According to PBEsol+U, Mn substituting for Cd in CdSiP2 (space group I-42d) (1 in 10) has a total magnetic moment per cell of 5.001 μB and a largest atomic spin magnetic moment of 4.467 μB.

According to BEEF-vdW, a neutral native zinc interstitial (Zn$_\text{i}$) in SrZn$_4$Si$_3$ (space group P4/mmm) (32-atom supercell, referenced to the pure elements) (remark: doubtful: it includes the strain energy of another functional's geometry) has a defect formation energy of 1.66 eV.

At the HSE06 level, the (11-20) facet of PtB (space group P-3m1) (d$_{slab}$ = 6.1 Å) shows a calculated VBM–CBM gap of 0.00 eV.

At the PBEsol level, a chromium-for-vanadium substitution (Cr$_\text{V}$) in VPd$_2$Cu (space group Fmmm) (on 1 of 8 sublattice sites) shows a substitution energy of 0.67 eV.

According to PBEsol, a tin-for-aluminum substitution (Sn$_\text{Al}$) (site 1 of 2) in Al$_2$TaNbO$_8$ (space group Cm) (on 1 of 8 sublattice sites) (remark: doubtful) has a total magnetic moment per cell of 0.331 μB and a largest atomic spin magnetic moment of 0.044 μB.

According to PBEsol, FeCoNi$_3$ (space group Cm) has a calculated VBM–CBM gap of 0.00 eV.

According to MACE-MPA-0 (machine-learned potential), Sc$_2$InS (space group R-3m) has an atomic volume of 21.1 A^3/atom.

According to r2SCAN, the (010) facet of Cs$_2$SrSn$_2$Se$_4$ (space group C2/m) (d$_{slab}$ = 8.5 Å) (remark: doubtful: the cells may differ in a second way, such as a distortion that only some of them made, so their differences needn't come from the stated change) has an E$_{vac}$ − E$_{VBM}$ of 4.31 eV.